PBEsol run on Zn₂MgO₃ in P3̄m1, (101̄0) surface plane, d_slab = 10.4 Å finished: ionization potential = 5.2 eV
HSE06+D3(BJ) run on PtTe2 in P63mc, sheet, 2 layers (remark: doubtful) finished: ionization potential = 4.4 eV